{"formula": "Ag1 Li7 O4", "sg": "P-43m, cubic", "xc": "MACE-MPA-0 (machine-learned potential)", "average volume per atom [Å³/atom]": 9.7}